DFT results

## PbGe4Se3Te2 (R3m), +2.4% biaxial strain in the (0001) plane
GGA-PBEsol results
hole mass (harmonic mean over directions): 0.126 m_e
energy relative to the unstrained cell: 7.865 meV/atom
mean in-plane stress, positive in tension: 2.123 GPa

## ZrO2 (P42/nmc), -3.6% biaxial strain in the (110) plane, other dimensions held
GGA-PBE results
remark: doubtful
hole mass (harmonic mean over directions): 1.064 m_e

## CuPt-type In0.5Ga0.5P, +0.75% isotropic strain within the (0001) plane
GGA-PBEsol results
hole mass (harmonic mean over directions): 0.124 m_e

## elpasolite dipotassium sodium aluminum hexafluoride, +2% isotropic strain within the (111) plane
PBE+D3(BJ) results
remark: doubtful
hole mass (harmonic mean over directions): 3.885 m_e